Simulation summary

Q: What does rev-vdW-DF2 give for the reaction Pt(MeCp)* + O* → Pt* + cyclo[C(CH3)(O)CHCHCHCH]* on Pt(111) (remark: the saddle is only one stage's, and another may be higher; the barrier may be too low, as DFT didn't follow the whole path; DFT didn't follow the whole path)?
A: The d_TS(Pt-C), breaking bond is 2.89 angstrom, the C–O distance in the transition state, forming bond is 1.45 angstrom, the modulus of the imaginary harmonic frequency of the transition structure on a rigid slab is 17 cm-1, the total net Bader charge of the adsorbed species in the TS geometry is -0.36 e and the E_ZPE(TS) − E_ZPE(IS) is 0.00 eV.